Simulation summary

According to r²SCAN, Ti<sub>2</sub>Nb<sub>2</sub>Ru (space group I4/mmm, #139) has a density ρ of 7.822 g/cm3, an average nearest-neighbour interatomic distance of 2.720 Å, a unit-cell parameter a of 3.161 Å, a cell length c of 16.26 Å and an average nearest-neighbor distance at the 14-coordinate Nb site of 2.980 Å.
According to HSE, InAlGaAs2P (space group Cm) has a density ρ of 4.556 g/cm3, an average nearest-neighbour interatomic distance of 2.467 Å, a unit-cell parameter a of 21.21 Å, a b-axis lattice constant of 4.065 Å, a cell length c of 7.032 Å and a lattice parameter β (conventional cell) of 109.3 °.